- Ag4Sb3AsSe4 [Pm]: LDA (remark: doubtful: it includes the strain energy of another functional's geometry) formation energy 0.06 eV per atom
- CsRu2As2 [I4/mmm]: WC (remark: doubtful: it includes the strain energy of another functional's geometry) formation energy -0.35 eV per atom
- In2GaP2Sb [Cm]: r2SCAN+SOC (remark: doubtful: it includes the strain energy of another functional's geometry) formation energy -0.31 eV per atom
- Ca3FeO4 [Pm-3m]: PBEsol formation energy -2.41 eV per atom
- PtSnHfS6 [P312]: LDA (remark: doubtful: it includes the strain energy of another functional's geometry) formation energy -0.83 eV per atom
- Ag5LiI6 [P31m]: PBEsol formation energy -0.52 eV per atom
- SnCa2O4 [Pbam]: MACE-MPA-0 (machine-learned potential) formation energy -2.64 eV per atom
- corundum-type Ti2O3: optB88-vdW (remark: doubtful: it includes the strain energy of another functional's geometry) formation energy -3.29 eV per atom; vs experimental value: formation enthalpy -1520.8 kJ/mol (298 K)
- Ti3ZrHf8N4 [C2/m]: PET-MAD-S 1.6 (machine-learned potential) formation energy -0.97 eV per atom
- Al2Pt3La [Cmcm]: HSE06 (remark: doubtful: it includes the strain energy of another functional's geometry) formation energy -1.23 eV per atom
- BiPd2 [P-62m]: BEEF-vdW (remark: doubtful: it includes the strain energy of another functional's geometry) formation energy -0.20 eV per atom
- In2Ba2O5 [P4/mmm]: WC (remark: doubtful: it includes the strain energy of another functional's geometry) formation energy -2.13 eV per atom
- GaHg2AgSe2S2 [Fmm2]: PET-OMat-S (machine-learned potential) formation energy -0.32 eV per atom
- Sn3Nb2S10 [C2/m]: rev-vdW-DF2 formation energy -0.74 eV per atom
- Al5Pd2Ba [Immm]: MACE-MPA-0 (machine-learned potential) formation energy -0.60 eV per atom
- Co3Si7 [Im-3m]: LDA (remark: doubtful: it includes the strain energy of another functional's geometry) formation energy -0.50 eV per atom
- Ni2Pr2ON3 [Fmmm]: PBEsol formation energy -1.24 eV per atom
- RhNi3Si2 [Pmc21]: optPBE-vdW (remark: doubtful: it includes the strain energy of another functional's geometry) formation energy -0.55 eV per atom
- YScSe2O6F2 [Pm]: r2SCAN formation energy -2.54 eV per atom
- Ti2TaSi3 [P2/m]: TM (remark: doubtful: it includes the strain energy of another functional's geometry) formation energy -0.57 eV per atom
- InSeF [C2/m]: BEEF-vdW (remark: doubtful: it includes the strain energy of another functional's geometry) formation energy -1.40 eV per atom
- AlAg2Pd2 [I4/mmm]: r2SCAN+SOC formation energy -0.50 eV per atom
- HfZnCu2S4 [P-42m]: vdW-DF3-opt2 formation energy -0.88 eV per atom
- In5Co [I4/mcm]: MS-B86bl (remark: doubtful: it includes the strain energy of another functional's geometry) formation energy 0.05 eV per atom
- Mo2Nb3Ta3 [R-3m]: SOGGA formation energy -0.05 eV per atom
- RhAg8 [I4/mmm]: r2SCAN+SOC (remark: doubtful: it includes the strain energy of another functional's geometry) formation energy 0.08 eV per atom
- SnCa3Sr3Si2 [P-62c]: rSCAN (remark: doubtful: it includes the strain energy of another functional's geometry) formation energy -0.57 eV per atom
- Ag5Au3Al6 [Amm2]: r2SCAN formation energy -0.16 eV per atom
- MnCoRh2Al4 [I4mm]: SOGGA (remark: doubtful: it includes the strain energy of another functional's geometry) formation energy -0.73 eV per atom
- MoCsTeO6 [P312]: PBEsol formation energy -1.64 eV per atom
- LaCoC2 [Cc]: PBEsol formation energy -0.34 eV per atom
- AlZn3Ca2 [P63/mmc]: LDA (remark: doubtful: it includes the strain energy of another functional's geometry) formation energy -0.31 eV per atom